First-principles data

A neutral missing scandium atom (14-fold site) in Sc3CoAg2 [Cmmm, orthorhombic] (relative to the pure elements, supercell of 36 atoms) was studied in PET-OMat-S (machine-learned potential), where its defect formation enthalpy ΔHf equals 1.2 eV.
Within hybrid DFT (HSE06), the (11-20) surface of BaGaGeH [P3m1] (8.6 Å film) is found to have a distance between the top and bottom atomic planes of the slab of 8.833 angstrom and a min. internuclear distance of 1.632 angstrom.
a TiRu3P2(010) slab [Pmc2_1, orthorhombic] (6.8-Å-thick slab) was studied in DFT (r2SCAN) (remark: doubtful: the average over energy may be far from the value at the Fermi level itself, and can even change the other way), where its DOS within ~0.2 eV of EF equals 0.550 states/eV per atom.
A neutral missing phosphorus atom in HfRh6SiP3 [P-6, hexagonal] (relative to the pure elements, supercell of 33 atoms) was studied in DFT (r2SCAN), where its defect formation enthalpy ΔHf equals 3.1 eV.
Within hybrid DFT (HSE06), fluorine incorporated on the sulfur sublattice (site 1 of 3) in Sr2Hf3S8 [C2/m, monoclinic] (substituted fraction x = 1/16) is found to have a substitution energy E_sub of -1.0 eV.
Within hybrid DFT (HSE06), EuHgPb [P6_3mc, hexagonal] (remark: doubtful) is found to have a DOS within ~0.2 eV of EF of 0.109 states/eV per atom.
a BaCa6(11-20) slab [R-3, rhombohedral] (8.2-Å-thick slab) was studied in AM05, where its workfunction equals 1.4 eV.
A neutral Ge vacancy in Cu2ZnGeS2Te2 [Fmm2] (32-atom cell) was studied in WC, where its DOS within ~0.4 eV of EF equals 0.363 states/eV per atom.
The (001) surface of ZrNbSn [I4/mmm] (15.4 Å film) was studied in hybrid DFT (HSE06), where its calculated bandgap equals 0.0 eV.
Within hybrid DFT (HSE06), Sc4C2F [R-3m] (remark: doubtful: it includes the strain energy of another functional's geometry) is found to have a ΔHf of -1.3 eV/atom.
Y2ScGa3O9 [P6_3, hexagonal] was studied in DFT (PBEsol), where its volume equals 12 Å3/atom.
Within rev-vdW-DF2, Ta2WMoS8 [P-6m2] is found to have a bulk elastic modulus of 57 GPa.
a WCr3(110) slab [Fm-3m, cubic] (4.1-Å-thick slab) was studied in PBEsol+DMFT, where its maximum dynamically screened moment of a d shell in the paramagnetic state equals 0.319 μ_B, its largest instantaneous d-shell magnetic moment equals 2.036 μ_B and its quasiparticle mass enhancement 1/Z equals 1.276.
Within HSE03, In2Al2NP3 [Pmm2, orthorhombic] is found to have a calculated largest energy gap near the Fermi level of 0.663 eV and a calculated E_gap (HOMO-LUMO) of 0.663 eV.
Within DFT (r2SCAN), a Sc6MoAs2(10-10) slab [P-62m, hexagonal] (18.8-Å-thick slab) is found to have a DOS within ~0.2 eV of EF of 0.702 states/eV per atom.
The (001) surface of Sc4O5 [I4/m] (6.5 Å film) was studied in hybrid DFT (HSE06), where its calculated bandgap equals 0.0 eV.
Within hybrid DFT (HSE06), ordered ZnS0.875Se0.125 [P-4m2, tetragonal] is found to have a calculated largest energy gap near the Fermi level of 3.016 eV and a calculated E_gap (HOMO-LUMO) of 3.016 eV.
LaAg5 [F-43m, cubic] was studied in DFT (r2SCAN), where its unit cell dimension a equals 7.890 angstrom.
Within HSE12, lanthanum incorporated on the yttrium sublattice in Mg3Y3PdGa2 [P31m, trigonal] (substituted fraction x = 1/9) is found to have a DOS within ~0.4 eV of EF of 0.518 states/eV per atom.
Within DFT (r2SCAN), a neutral O vacancy (site 2 of 2) in La2PdZnAs2O2 [P-4m2] (32-atom cell) is found to have an average outward breathing displacement of the defect's nearest neighbours of 0.192 angstrom and a maximum change in position of a host atom of 0.205 angstrom.
Within DFT (PBEsol), RhPd4 [C2/m, monoclinic] (remark: doubtful: it relaxed to a cell whose proportions differ from the given one's by over 8%) is found to have a DOS within ~0.4 eV of EF of 1.668 states/eV per atom.
Within r2SCAN+D4, sulfur incorporated on the iodine sublattice in BeZnI4 [C2, monoclinic] (substituted fraction x = 1/24) (remark: doubtful: it includes the strain energy of another functional's geometry) is found to have a substitution energy E_sub of 1.5 eV.
Lead incorporated on the silver sublattice (8-fold site) in Rb2Ag4S3 [C2/m, monoclinic] (12.5% Pb substitution) was studied in DFT (r2SCAN), where its unit cell dimension a equals 18.36 angstrom, its unit-cell parameter b equals 4.254 angstrom, its unit cell dimension c equals 12.45 angstrom, its average bond length at the dopant site (8 nearest neighbors) equals 3.038 angstrom and its volume change per atom equals 4.814 %.
Within DFT (PBEsol), Rb2NaIrBr6 [P-3m1, trigonal] is found to have a volume of 33 Å3/atom.
Within SevenNet-0+D3(BJ) (machine-learned potential), Ti2TeSe6 [C2/m] is found to have a GH of 10.98 GPa, a Young's modulus (Voigt–Reuss–Hill average) of 29.67 GPa and a Poisson's ratio (Hill) of 0.352.
Within PET-OMAD-S+D3(BJ) (machine-learned potential), Cs4MgP2 [R-3m] is found to have a volume of 41 Å3/atom.
Within SevenNet-0 (machine-learned potential), NaAg11Sb4O16 [P2, monoclinic] is found to have a highest zone-center phonon frequency of the computed cell of 563.1 1/cm.
a Zr2VN2(100) slab [C2/m, monoclinic] (9.0-Å-thick slab) was studied in DFT (PBEsol), where its workfunction equals 3.4 eV.
A neutral missing nickel atom in SrNi2Si [Pmmn, orthorhombic] (relative to the pure elements, supercell of 32 atoms) was studied in hybrid DFT (HSE06) (remark: doubtful: it includes the strain energy of another functional's geometry), where its defect formation enthalpy ΔHf equals 1.3 eV.
a CaPd4Ga2Al(10-10) slab [R-3m, rhombohedral] (5.0-Å-thick slab) was studied in HSEsol (remark: doubtful: it includes the strain energy of another functional's geometry), where its γ_surf equals 1.2 J m⁻².
Within hybrid DFT (HSE06), RaPo [Fm-3m, cubic] is found to have a ΔHf of -1.7 eV/atom.
Within DFT (r2SCAN), HfTa2WSi2 [Fmm2, orthorhombic] is found to have a DOS within ~0.4 eV of EF of 0.559 states/eV per atom.